First-principles data

Within B2GP-PLYP-D3(BJ)//ωB97X-D3(BJ), the reaction HNCO(g) → HNC(g) + O(g) (parent molecule: isocyanic acid) (remark: not checked against measurements) is found to have a bond dissociation energy D_0 of 5.78 eV.
the gas-phase dissociation SnCl2(thf) → SnCl(thf) + Cl (thf: tetrahydrofuran) was studied in r2SCAN-D4//ωB97X-D3(BJ) (remark: not checked against measurements), where its bond dissociation energy D_0 equals 4.16 eV.
CF3SF5(g) dissociating to SF5(g) and CF3(g) (parent molecule: trifluoromethylsulfur pentafluoride) was studied in B2GP-PLYP-D3(BJ)//ωB97X-D3(BJ) (remark: not checked against measurements), where its bond dissociation energy D_0 equals 2.63 eV.
Within PBE0-D3(BJ)//ωB97X-D3(BJ), the gas-phase dissociation ZrF(NMe2)2 → Zr(NMe2)2 + F (remark: not checked against measurements; a ground state's spin is unsure) is found to have a bond dissociation energy D_0 of 6.83 eV.
the gas-phase dissociation MoSF → MoF + S was studied in r2SCAN-D4//ωB97X-D3(BJ) (remark: not checked against measurements), where its bond dissociation energy D_0 equals 4.67 eV.
RuF3(OH)(g) dissociating to RuF3(g) and OH(g) was studied in PBE0-D3(BJ)//ωB97X-D3(BJ) (remark: not checked against measurements; a ground state's spin is unsure), where its bond dissociation energy D_0 equals 2.73 eV.
the gas-phase dissociation Mn(MeCp)(CO) → Mn(CO) + MeCp was studied in ωB97M-V//ωB97X-D3(BJ) (remark: not checked against measurements; a ligand is only loosely held, with no true bond), where its bond dissociation energy D_0 equals 2.74 eV.
Within r2SCAN-D4//ωB97X-D3(BJ), the gas-phase dissociation PH2Me → PHMe + H (remark: not checked against measurements) is found to have a bond dissociation energy D_0 of 3.28 eV.
Within PBE0-D3(BJ)//ωB97X-D3(BJ), TiF(NH3)(g) dissociating to TiF(g) and NH3(g) (remark: not checked against measurements; a ground state's spin is unsure) is found to have a bond dissociation energy D_0 of 0.98 eV.
Within PBE0-D3(BJ)//ωB97X-D3(BJ), the gas-phase dissociation SiHMe2Cl → SiHMe2 + Cl (remark: not checked against measurements) is found to have a bond dissociation energy D_0 of 4.84 eV.
the reaction Sn(SiCl3)Cl3(g) → Sn(SiCl3)Cl2(g) + Cl(g) was studied in PBE0-D3(BJ)//ωB97X-D3(BJ) (remark: not checked against measurements), where its bond dissociation energy D_0 equals 3.56 eV.
Within ωB97M-V//ωB97X-D3(BJ), the fragmentation of CdO into cadmium and oxygen atoms in the vapor phase (remark: not checked against measurements; spin-contaminated; the neutral has a lower form) is found to have a bond dissociation energy D_0 of 0.83 eV.
Within r2SCAN-D4//ωB97X-D3(BJ), the gas-phase dissociation InH(NMe2)2 → InH(NMe2) + NMe2 (remark: not checked against measurements) is found to have a bond dissociation energy D_0 of 2.18 eV.
Within PBE0-D3(BJ)//ωB97X-D3(BJ), the gas-phase dissociation Ir(iPr-amd) → Ir + iPr-amd (iPr-amd: N,N'-diisopropylacetamidinato) (remark: not checked against measurements; includes a large, rough spin-orbit shift) is found to have a bond dissociation energy D_0 of 3.08 eV.
Within CCSD(T)//ωB97X-D3(BJ), the gas-phase dissociation GeHF2 → GeHF + F (remark: not checked against measurements) is found to have a bond dissociation energy D_0 of 3.83 eV.
Within PBE0-D3(BJ)//ωB97X-D3(BJ), the reaction Hf(SiH3)Cl3(g) → Hf(SiH3)Cl2(g) + Cl(g) (remark: not checked against measurements) is found to have a bond dissociation energy D_0 of 5.39 eV.
the gas-phase dissociation TaF4(OiPr) → TaF3(OiPr) + F was studied in PBE0-D3(BJ)//ωB97X-D3(BJ) (remark: not checked against measurements), where its bond dissociation energy D_0 equals 5.94 eV.
the gas-phase dissociation ReO2(NMe2) → ReO(NMe2) + O was studied in PBE0-D3(BJ)//ωB97X-D3(BJ) (remark: not checked against measurements), where its bond dissociation energy D_0 equals 7.14 eV.
Hf(NH2)4(g) dissociating to Hf(NH2)3(g) and NH2(g) was studied in r2SCAN-D4//ωB97X-D3(BJ) (remark: not checked against measurements), where its bond dissociation energy D_0 equals 4.35 eV.
the fragmentation of CoF into cobalt and fluorine atoms in the vapor phase was studied in PBE0-D3(BJ)//ωB97X-D3(BJ) (remark: not checked against measurements; a ground state's spin is unsure), where its bond dissociation energy D_0 equals 4.53 eV.
the gas-phase dissociation AsH2Me → AsH2 + CH3 was studied in PBE0-D3(BJ)//ωB97X-D3(BJ) (remark: not checked against measurements), where its bond dissociation energy D_0 equals 2.62 eV.
Within CCSD(T)//ωB97X-D3(BJ), the reaction CFCl2I(g) → CFClI(g) + Cl(g) (remark: not checked against measurements) is found to have a bond dissociation energy D_0 of 3.13 eV.
Within CCSD(T)//ωB97X-D3(BJ), the gas-phase dissociation ZrMe4 → ZrMe3 + CH3 (remark: not checked against measurements) is found to have a bond dissociation energy D_0 of 3.22 eV.
the gas-phase dissociation GeMe3(NMe2) → GeMe3 + NMe2 was studied in ωB97M-V//ωB97X-D3(BJ) (remark: not checked against measurements), where its bond dissociation energy D_0 equals 3.23 eV.
the gas-phase dissociation Hf(MeCp)(NMe2)2 → Hf(NMe2)2 + MeCp was studied in ωB97M-V//ωB97X-D3(BJ) (remark: not checked against measurements), where its bond dissociation energy D_0 equals 4.12 eV.
Within PBE0-D3(BJ)//ωB97X-D3(BJ), the reaction ClO2F(g) → ClO2(g) + F(g) (remark: not checked against measurements) is found to have a bond dissociation energy D_0 of 2.06 eV.
Within PBE0-D3(BJ)//ωB97X-D3(BJ), NiPr2(g) dissociating to CH3CHNCH(CH3)2(g) and CH3(g) (parent molecule: diisopropylaminyl radical) (remark: not checked against measurements) is found to have a bond dissociation energy D_0 of 0.89 eV.
Within PBE0-D3(BJ)//ωB97X-D3(BJ), the gas-phase dissociation SnMe(NH2)3 → SnMe(NH2)2 + NH2 (remark: not checked against measurements) is found to have a bond dissociation energy D_0 of 3.02 eV.
the gas-phase dissociation CF3CF2CH3 → CF3CF2CH2 + H (parent molecule: 1,1,1,2,2-pentafluoropropane) was studied in ωB97M-V//ωB97X-D3(BJ) (remark: not checked against measurements), where its bond dissociation energy D_0 equals 4.47 eV.
the gas-phase dissociation ZrCl2(NEtMe) → ZrCl2 + NEtMe was studied in ωB97M-V//ωB97X-D3(BJ) (remark: not checked against measurements), where its bond dissociation energy D_0 equals 4.07 eV.
the gas-phase dissociation AlMe(NH3) → Al(NH3) + CH3 was studied in CCSD(T)//ωB97X-D3(BJ) (remark: not checked against measurements; a structure keeps a stray imaginary mode), where its bond dissociation energy D_0 equals 2.97 eV.
the reaction CF2Cl2(g) → CFCl2(g) + F(g) was studied in B2GP-PLYP-D3(BJ)//ωB97X-D3(BJ) (remark: not checked against measurements), where its bond dissociation energy D_0 equals 4.78 eV.